wurtzite ZnO [P63mc], Ag on Zn's site next to Ga on Zn's site, charge +1, spin 1/2, about C1 symmetry, nucleus: O with 4 Zn at 1.97 to 2.02 Å, 3.04 Å from the atom with the most spin by DFT-HSE06 → Fermi contact hyperfine coupling a_iso of ¹⁷O -8.65 MHz, ¹⁷O dipolar hyperfine coupling T (A∥ = a_iso + 2T) -2.42 MHz, quadrupolar coupling constant χ of oxygen-17 0.30 MHz, asymmetry parameter η 0.25, spin-up minus spin-down electron count in the atom's Voronoi cell 0.015 electrons, s contribution to the site's PAW-sphere spin magnetisation 0.001 electrons
reaction Rh(MeCp)(chd)* + O* → Rh(cyclo[C(CH2)CHCHCHCH])(chd)* + OH* on Rh(111) precovered with 7.6 O per nm², 1.57 nm² cell, chd: 1,3-cyclohexadiene by optB88-vdW//rev-vdW-DF2 (remark: the same calculation in rev-vdW-DF2 missed its lab check on clean surfaces' barriers; includes a transfer of charge that depends on the cell, and is probably overstated; the layer has a lower arrangement that the search missed; the layer rearranges into a higher form than its reference, and a lower one may exist; the search may have missed a lower arrangement of the layer) → activation barrier with respect to the separately adsorbed reactants 1.15 eV
baddeleyite-type hafnium oxide, complex of Ba replacing Hf and Sn replacing Hf (BaHf–SnHf), charge -1, spin 1/2, about C1 symmetry, nucleus: O with 3 Hf at 2.05 to 2.11 Å, 2.61 Å from the atom with the most spin by DFT-HSE06 → Fermi contact hyperfine coupling a_iso of ¹⁷O -7.96 MHz, ¹⁷O dipolar hyperfine coupling T (A∥ = a_iso + 2T) -4.65 MHz, quadrupolar coupling constant χ of oxygen-17 -0.73 MHz, asymmetry parameter η 0.55, spin-up minus spin-down electron count in the atom's Voronoi cell 0.026 electrons, s contribution to the site's PAW-sphere spin magnetisation 0.001 electrons
gaseous BF2Br, name: bromodifluoroborane by binary-encounter-Bethe (BEB) theory on G0W0 levels//ωB97X-D3(BJ) (remark: not checked against measurements) → total electron-impact ionization cross section at 12 eV 0.0250 Å², total electron-impact ionization cross section at 15 eV 0.702 Å², total electron-impact ionization cross section at 20 eV 2.06 Å², total electron-impact ionization cross section at 30 eV 4.44 Å², total electron-impact ionization cross section at 50 eV 6.63 Å², total electron-impact ionization cross section at 70 eV 7.29 Å²
a-In–Ga–Zn–O with cation ratio In:Ga:Zn = 1:2:1, O atom (bonded to 1 Ga and 2 Zn; 2.53 Å from the defect) at interstitial H (charge -1; as H on metal; nearest metals Ga at 1.6 Å, Ga at 1.8 Å, Ga at 2.8 Å, In at 3.0 Å and Ga at 3.2 Å) by DFT-r2SCAN (remark: not checked against measurements; a learned potential made the glass; usually not the lowest form at this charge; without the cell's charged background, about 0.2 eV higher per unit of positive charge; with the core hole its sign may differ) → O 1s binding energy shift without final-state effects, relative to the O average in the defect-free film -0.44 eV, O 1s binding energy shift without final-state effects, relative to the same atom in the absence of the defect -0.20 eV
Ta at the Rh/β-Si3N4 coincidence phase boundary, (111) plane of Rh against (0001) plane of β-Si3N4, one solute atom per 1.56 nm², with Si3N4 strained 2% and 2% to fit a 25:3 surface-cell match at 30° rotation by DFT-r2SCAN (remark: this method missed its lab check; an idealized interface, with no sites tried inside the Si3N4; the host has moments that may be an artifact; the fracture surfaces are metastable) → ΔW_sep per solute atom (Rice-Wang), solute on the Rh fracture surface, negative for embrittlement 0.08 eV, change in ideal work of separation per area, solute remaining on the Rh surface 0.01 J/m²
substitutional nitrogen on the silicon site in the vicinity of the polar-face 4H-SiC/SiO2 interface, interface 2: SiO2 on C-face 4H-SiC(000-1), depth in SiC: 0.6 Å, nearest neighbors of site: 4 C by HISS (remark: one site in one model; includes a wider rearrangement of the stack; its depth differs with its charge; the same calculation in HSE06 missed its lab check) → U_eff (q = +2) 0.69 eV, U_eff (q = +1) 2.56 eV
silicon dangling bond with one oxygen and two silicon neighbors close to the interface of a HfO2/SiO2 bilayer on Si(001) (model 2), 0.5 Å into the Si from interface 4, the lower (001) face of Si against SiO2, total charge 0, reaction: Si• + H2 → Si-H + H by DFT-HSE06 (remark: one path at one site in one model; this method missed its lab check) → reaction energy referenced to isolated reactants, with the products fully separated 0.89 eV
CH2CH2OH adsorbed on the (110) face of molybdenum already covered with 2.3 cyclopentadienyl ligands per square nanometer, in-plane cell area 1.75 nm² by rev-vdW-DF2 → d_O–H of the adsorbed species 0.99 Å
non-crystalline AlOF, ligand transfer F* + B(CH3)3 → CH3* + BF(CH3)2, which hands CH3 to a top Al atom (originally bonded to 4 F and 2 O), surface area of 1.39 nm² per cell by HSE06-D3(BJ)//r²SCAN+rVV10 (remark: not checked against measurements; one site of one small amorphous model; the starting site has a lower form) → E_ads of the reactant prior to reaction (more negative = stronger binding) -0.45 eV, ΔE (separated reactants → separated products) 0.58 eV, ΔE from separated reactants to adsorbed products, prior to desorption 0.94 eV
low quartz (silica), complex of Ga replacing Si and S replacing O (GaSi–SO), energetically preferred configuration in each charge state by DFT-HSE06 (remark: the supercell may bias an open shell's anisotropy; not checked against measurements) → formation energy change ΔE_form of the defect in charge state 0 for a -1.5% hydrostatic change in cell volume 71 meV, formation energy change ΔE_form of the defect in charge state 0 for a +1.5% hydrostatic change in cell volume -66 meV, ΔE_form (-2% biaxial strain, (001) plane, q = 0) 196 meV, ΔE_form (+2% biaxial strain, (001) plane, q = 0) -168 meV, ΔE_form (-1% strain, uniaxial stress ∥ [100], q = 0, most stable orientation) 11 meV, ΔE_form (+1% strain, uniaxial stress ∥ [100], q = 0, most stable orientation) -78 meV
amorphous indium-gallium oxide (1:5 In:Ga), Ga atom (bonded to 4 O at 1.82 to 1.87 Å) (the lower in coupling of 2 such), defect-free quenched configuration #3 by DFT-r2SCAN (remark: such values missed their lab check; a learned potential made the glass; the sign means little, as η is near 1) → ⁷¹Ga quadrupolar coupling constant C_Q -15.4 MHz, electric field gradient asymmetry parameter 0.97